NiAs-type MgTe (space group P63/mmc) | DFT (r2SCAN) | net magnetic moment μ: 0.0 μB per atom